## ZnO, interstitial K
DD-RSH-CAM results
remark: a lower state may be missing; this method missed its lab check
highest stable charge: 1 e
lowest stable charge: 0.00 e

## tetragonal GeSi3 (P-4m2), substitutional Ti impurity at the Si site, ordered alloy, 2g site coordinated by 2 Si and 2 Ge, mean distance 2.38 Å
DD-RSH-CAM results
remark: this method missed its lab check
highest stable charge: 0.00 e
lowest stable charge: -1 e

## monoclinic ZrO2 (P21/c), La on Zr's site
DD-RSH-CAM results
remark: this method missed its lab check
highest stable charge: 1 e
lowest stable charge: -1 e

## rhombohedral TiBaO3 (R3m), substitutional C impurity at the Ba site
r²SCAN with HSE06 band edges results
remark: a further charge may be stable
highest stable charge: 2 e
lowest stable charge: 0.00 e

## zinc-blende AlAs (F-43m), W on Al's site
HSE06 hybrid DFT results
highest stable charge: 1 e
lowest stable charge: -1 e

## alpha-quartz SiO2 (P3221), interstitial As
r²SCAN with HSE06 band edges results
remark: a lower state may be missing; a further charge may be stable
highest stable charge: 3 e
lowest stable charge: -3 e

## hexagonal La2O3 (P-3m1), interstitial Zn
DD-RSH-CAM results
remark: a lower state may be missing; a further charge may be stable; this method missed its lab check
highest stable charge: 2 e

## diamond cubic Si (Fd-3m), Er on Si's site
DD-RSH-CAM results
remark: this method missed its lab check
highest stable charge: 1 e
lowest stable charge: -1 e

## h-BN (P6_3/mmc), substitutional Er impurity at the B site
HSE06 hybrid DFT results
highest stable charge: 1 e
lowest stable charge: -1 e

## B-Ta2O5 (C2/c), substitutional Ru impurity at the Ta site
r²SCAN with HSE06 band edges results
remark: a further charge may be stable
highest stable charge: 3 e
lowest stable charge: -3 e

## alpha-Si3N4 (P31c), Pt on Si's site, on the 6c site with 4 N neighbours at a mean 1.74 Å
r²SCAN with HSE06 band edges results
highest stable charge: 2 e
lowest stable charge: -4 e

## monoclinic WO3 (P2_1/c), substitutional C impurity at the W site
HSE06 hybrid DFT results
highest stable charge: 2 e
lowest stable charge: -2 e

## InP, substitutional B impurity at the P site
r²SCAN+rVV10 with HSE06 band edges results
remark: a further charge may be stable
highest stable charge: 0.00 e
lowest stable charge: -2 e

## cubic Sc2O3 (Ia-3), substitutional Ge impurity at the Sc site, at the 8a Wyckoff position with 6 O nearest neighbours, average distance 2.12 Å
r²SCAN with HSE06 band edges results
remark: this method missed its lab check
highest stable charge: 1 e
lowest stable charge: -1 e

## 2H-WSe2 (P63/mmc), Cd on W's site
DD-RSH-CAM results
remark: a charge may not be stable
highest stable charge: 1 e

## 2H-MoSe2, substitutional Ga impurity at the Mo site
r²SCAN+rVV10 with HSE06 band edges results
remark: this method missed its lab check
highest stable charge: 0.00 e

## monoclinic As2Se3 (C2/m), interstitial Mg
r²SCAN+rVV10 with HSE06 band edges results
remark: a further charge may be stable; a lower state may be missing; this method missed its lab check
highest stable charge: 2 e
lowest stable charge: 0.00 e

## monoclinic Ga2O3, substitutional Fe impurity at the Ga site, Wyckoff position 4i, 6-fold coordinated by O, average bond length 2.00 Å
DD-RSH-CAM results
remark: a further charge may be stable; the carriers may be the host's own; a charge may not be stable; this method missed its lab check
highest stable charge: 3 e

## 4H-SiC, interstitial Ag
HSE06 hybrid DFT results
remark: a lower state may be missing; this method missed its lab check
highest stable charge: 2 e
lowest stable charge: 0.00 e

## tungstenite (WS2) (P6_3/mmc), substitutional Co impurity at the W site
r²SCAN+rVV10 with HSE06 band edges results
remark: a charge may not be stable; this method missed its lab check
highest stable charge: 1 e

## zinc-blende CdS (F-43m), substitutional As impurity at the Cd site
DD-RSH-CAM results
remark: a further charge may be stable
highest stable charge: 3 e
lowest stable charge: 0.00 e

## sinoite (Si2ON2), substitutional Ir impurity at the Si site
HSE06 hybrid DFT results
highest stable charge: 1 e
lowest stable charge: -4 e

## Ge4Se3S (P-1), B on Ge's site, an ordered alloy, on the 2i site with 3 Se neighbours at a mean 2.55 Å
r²SCAN+rVV10 with HSE06 band edges results
remark: this method missed its lab check
highest stable charge: 1 e
lowest stable charge: -1 e

## InAs, substitutional Si impurity at the In site
DD-RSH-CAM results
remark: this method missed its lab check
highest stable charge: 1 e
lowest stable charge: 0.00 e

## monoclinic Al7BN8 (Cm), substitutional Zn impurity at the Al site, atomically ordered alloy, substitution at the 4b Wyckoff site, 4 neighbouring N atoms, average site–N distance 1.90 Å
r²SCAN with HSE06 band edges results
remark: a charge may not be stable; a further charge may be stable; this method missed its lab check
highest stable charge: 3 e

## YAG (Al5Y3O12) (Ia-3d), substitutional Ta impurity at the Y site
DD-RSH-CAM results
highest stable charge: 2 e

## ferroelectric orthorhombic HfO2, substitutional Mg impurity at the Hf site
DD-RSH-CAM results
remark: a charge may not be stable
highest stable charge: 2 e
lowest stable charge: -2 e

## 1T-HfS2 (P-3m1), substitutional In impurity at the Hf site
DD-RSH-CAM results
remark: a lower state may be missing; a charge may not be stable; a further charge may be stable; this method missed its lab check
highest stable charge: 1 e
lowest stable charge: -1 e

## AlN, substitutional Fe impurity at the Al site
DD-RSH-CAM results
remark: this method missed its lab check
highest stable charge: 1 e
lowest stable charge: -1 e

## rutile MgF2 (P4_2/mnm), substitutional Li impurity at the Mg site
DD-RSH-CAM results
remark: a lower state may be missing; a further charge may be stable; this method missed its lab check
highest stable charge: 1 e
lowest stable charge: -1 e

## MgO, substitutional Sb impurity at the Mg site
DD-RSH-CAM results
remark: a further charge may be stable
highest stable charge: 3 e
lowest stable charge: -1 e

## Cu2O (Pn-3m), P on O's site
r²SCAN with HSE06 band edges results
remark: a further charge may be stable; this method missed its lab check
highest stable charge: 0.00 e
lowest stable charge: -1 e